- amorphous MoO3 with 4.1 OH/nm² (model of the native oxide on Mo), reaction C4H12NOSi* + H2 → C4H13NOSi + H* at a full inhibitor layer of bis(dimethylamino)dimethylsilane (bound by SiMe2(NMe2)2 + H* → SiC4H12N* + C2H7N; 2.0 per nm²), 1.46 nm² cell, gas at 10 Pa: transition-state theory on rev-vdW-DF2//r²SCAN+rVV10 (remark: r2SCAN+rVV10 missed its lab check on layers' densities and losses; one patch of a glass that a learned potential made; with estimated vibrations) log10 of the net rate per site in s⁻¹, ignoring competing reactions (150 °C) -18.6, log10 of the net rate per site in s⁻¹, ignoring competing reactions (250 °C) -14.3, log10 of the net rate per site in s⁻¹, ignoring competing reactions (350 °C) -11.4, log10 of the net rate per site in s⁻¹, ignoring competing reactions (450 °C) -9.2
- amorphous Al2O3 with a surface F density of 7.2 nm⁻², reaction F* + HfCl4 → Cl* + HfFCl3 at a full inhibitor layer of (dimethylamino)trimethylsilane (bound by SiMe3(NMe2) → SiMe3(NMe2)*; 0.9 per nm²), 1.11 nm² cell, gas at 10 Pa: transition-state theory on rev-vdW-DF2//r²SCAN+rVV10 (remark: not checked against measurements; from a constrained structure, not a true saddle; one patch of a glass that a learned potential made; the slab has a lower form; with estimated vibrations) log10 of the net rate per site in s⁻¹, ignoring competing reactions (150 °C) 3.8, log10 of the net rate per site in s⁻¹, ignoring competing reactions (250 °C) 3.2, log10 of the net rate per site in s⁻¹, ignoring competing reactions (350 °C) 2.7
- amorphous Si3N4 with 4.3 NH2 and 4.3 NH per 100 Å² of surface, reaction N-H* + HfCl4 → N-HfCl3* + HCl at a full inhibitor layer of octylphosphonic acid (bound by OctPO3H2 + NH2* → PC8H18O3* + NH3; 4.3 per nm²), 1.16 nm² cell, gas at 10 Pa: transition-state theory on optB88-vdW//r²SCAN+rVV10 (remark: not checked against measurements; from a constrained structure, not a true saddle; its edge-sharing tetrahedra may be unusually reactive; one patch of a glass that a learned potential made; the final products' energy is unknown; the slab has a lower form; with estimated vibrations) log10 of the net rate per site in s⁻¹, ignoring competing reactions (150 °C) -42.3, log10 of the net rate per site in s⁻¹, ignoring competing reactions (250 °C) -34.6, log10 of the net rate per site in s⁻¹, ignoring competing reactions (350 °C) -29.3
- OH-terminated amorphous SiO2 (4.1 OH nm⁻²), reaction O-H* + HfCp(NMe2)3 → O-Hf(C5H5)(NMe2)2* + HNMe2 (HfCp(NMe2)3 = (cyclopentadienyl)tris(dimethylamido)hafnium) at a full inhibitor layer of (dimethylamino)dimethyl(octyl)silane (bound by SiMe2(nOct)(NMe2) + H* → SiC10H23* + C2H7N; 2.8 per nm²), less one molecule per cell,, 1.45 nm² cell, gas at 10 Pa: transition-state theory on optB88-vdW//r²SCAN+rVV10 (remark: not checked against measurements; an unconfirmed saddle; one patch of a glass that a learned potential made; the reference layer relaxed to a lower form; the separated products may be too high; the slab has a lower form; with estimated vibrations) log10 of the net rate per site in s⁻¹, ignoring competing reactions (150 °C) -5.8, log10 of the net rate per site in s⁻¹, ignoring competing reactions (250 °C) -5.8, log10 of the net rate per site in s⁻¹, ignoring competing reactions (350 °C) -5.8